Simulation summary

Fe5Pt6Al (space group Cmmm) / r²SCAN / density of states at the Fermi energy 0.53 per eV per atom
orthorhombic Na2RhH5 (space group Pnma) / HSE06 / computed bandgap 3.97 eV
Zr2TiGe2 (space group P4/mbm) / r²SCAN / formation enthalpy -0.85 eV atom⁻¹
FePd4Cu3 (space group P4/mmm) / r²SCAN / density of states at the Fermi energy 0.27 per eV per atom
rhombohedral Tl2Cu3(AsF6)F6 (space group R-3m) / r²SCAN+U+rVV10 / magnetic moment on the copper atom 0.54 μ_B
tetragonal CaYPd6 (space group P4/mmm) / r²SCAN / 4d orbital population per Y atom (occupied states) 1.9 / Y 4d-band center vs. EF (occupied states) -2.83 eV / 4d orbital population per Pd atom (occupied states) 9.4 / Pd 4d-band center vs. EF (occupied states) -2.38 eV
tetragonal Nb5Ru (space group P4/mmm) / r²SCAN / incompressibility 200 GPa
triclinic C2H9FeNO7P2 (space group P-1) / r²SCAN+U+rVV10 / net magnetic moment μ 0.00 μB per atom
Rb2CoO4 (space group Pnma) / r²SCAN+U / distance to the convex hull 156 meV/atom / mass density 3.85 g cm⁻³
tetragonal SrPa4O10 (space group I4/mmm) / r²SCAN / density of states at the Fermi energy 0.34 per eV per atom
rhombohedral Li8ZrO6 (space group R-3) / HSE06 / computed min. direct gap 6.90 eV / computed E_gap with SO coupling 6.64 eV
monoclinic FeUI6 (space group C2/m) / r²SCAN+U+rVV10 / 3d orbital population per Fe atom (occupied states) 6.3 / band center ε_3d − E_VBM of occupied Fe states -4.72 eV / 6d orbital population per U atom (occupied states) 2.5 / 5f orbital population per U atom (occupied states) 2.9 / band center ε_5f − E_VBM of occupied U states -0.56 eV / 5p orbital population per I atom (occupied states) 5.2
rhombohedral La3Pd2Au (space group R-3c) / r²SCAN / absolute value of the nuclear quadrupole coupling constant of palladium 131 MHz / max. NQR freq. (Pd) 39.3 MHz
trigonal Li4TlBr5 (space group P3m1) / HSE06 / computed bandgap 3.21 eV
K3BeH5 (space group I4/mcm) / r²SCAN / average Bader charge of K 0.80 e / average Bader charge of Be 1.61 e / average Bader charge of H -0.80 e
Ca7VN6 (space group Pbcn) / r²SCAN / 3d orbital population per V atom (occupied states) 3.3 / band center ε_3d − E_VBM of occupied V states -4.59 eV / 2p orbital population per N atom (occupied states) 4.7 / band center ε_2p − E_VBM of occupied N states -3.45 eV
monoclinic BaLaAuSe3 (space group P2_1/m) / r²SCAN+rVV10 / effective mass of electrons 0.50 m_0
TeSe2O6 (space group R3) / r²SCAN+rVV10 / electron DOS effective mass 1.0 m_0 / Nc at room temperature 2.5e+19 cm^-3 / energy separation to the next conduction band 0.00 eV / effective mass (holes) 0.59 m_0 / effective hole mass for density of states calculations 0.65 m_0 / valence band effective density of states Nv at room temperature 1.3e+19 cm^-3
trigonal LiTl3Cr2Cl9 (space group P-3m1) / HSE06 / computed bandgap 0.57 eV
tetragonal LaAg2BiO2S2 (space group P4mm) / HSE06 / computed bandgap 1.55 eV
triclinic C13H14F2N6O2 (space group P-1) / r²SCAN+rVV10 / distance to the convex hull 290 meV/atom / cohesion energy 4.81 eV atom⁻¹ / mass density 1.56 g cm⁻³
hexagonal Sc2HfNi9 (space group P6_3/mmc) / r²SCAN / DOS at EF with SOC 0.86 per eV per atom / cohesive energy with SOC 5.00 eV atom⁻¹
monoclinic C6H8CdN10O4 (space group C2/c) / r²SCAN+rVV10 / closest N–H contact distance 1.02 Å / closest C–H contact distance 1.09 Å / closest C–O contact distance 1.25 Å / N–N nearest-neighbor distance 1.27 Å / closest C–N contact distance 1.33 Å / closest Cd–N contact distance 2.24 Å
trigonal AcAlIrO6 (space group P312) / r²SCAN / splitting between the top valence band and the next same-spin band 0.00 eV